Task: estimate the r²SCAN result for tetragonal BAl₄As₄Sb in I4̄m2, no. 119.
Answer: theoretical minimum direct energy gap 0.628 eV

Task: estimate the GGA-PBEsol result for tetragonal Sr₄PbS₅ in I4/m, no. 87.
Answer: theoretical minimum direct energy gap 2.332 eV

Task: estimate the HSE result for cubic indium digermanate.
Answer: theoretical minimum direct energy gap 3.105 eV
When In2Ge2O7 (C2/m) is measured, the band gap is 4.43 eV.

Task: estimate the DFT-LDA result for monoclinic tricalcium tungstate in P2₁/c, no. 14.
Answer: theoretical minimum direct energy gap 3.407 eV

Task: estimate the HSE06+D3(BJ) result for monoclinic C₆H₄BCl₃N₂Te in C2/m, no. 12.
Answer: theoretical minimum direct energy gap 2.014 eV

Q: What does ωB97X give for orthorhombic Li₂MgCl₄ in Cmmm, no. 65?
A: The theoretical minimum direct energy gap is 12.24 eV.

Task: estimate the GGA-PBEsol result for cubic CuScF₄ in P4̄3m, no. 215 (pressure: 4 GPa).
Answer: theoretical minimum direct energy gap 1.475 eV

Task: estimate the HSE result for Ba2YBiO2Te3 in Cm (on the lattice of Ba2ScBiO2Te3).
Answer: theoretical minimum direct energy gap 2.708 eV

Task: estimate the HSE result for monoclinic HgZn₄S₂Te₃ in Cm, no. 8 ((001)-plane biaxial strain: -2.25%, cell clamped out of plane).
Answer: theoretical minimum direct energy gap 1.586 eV, strain energy 11.35 meV per atom and average in-plane stress (σxx + σyy)/2 (tensile > 0) -3.086 GPa

Task: estimate the evGW0@PBEsol result for Cs2KYBr6 in Fm-3m (+2.4% biaxial strain in the (001) plane).
Answer: theoretical minimum direct energy gap 6.743 eV

Q: What does TPSSh give for hexagonal CuCNTe in P6₃mc, no. 186?
A: The theoretical minimum direct energy gap is 2.170 eV and the 50th-percentile optical transition energy is 5.581 eV.

Task: estimate the r²SCAN result for BaLa2PdO5 in P4/mbm.
Answer: theoretical minimum direct energy gap 2.791 eV